Calculations on MgAu2Al (P4/mmm) with DFT-r2SCAN yield a mean Bader charge (Mg) of 1.64 e, a mean Bader charge (Au) of -1.65 e and a mean Bader charge (Al) of 1.65 e.
With DFT-r2SCAN, we obtain for Li2HfO3 (C2/c) a mean Bader charge (Li) of 0.90 e, a mean Bader charge (Hf) of 2.65 e and a mean Bader charge (O) of -1.48 e.